{"formula": "V2H2O", "sg": "C2/m, #12", "xc": "r2SCAN meta-GGA", "calculated min. direct gap [eV]": 1.20}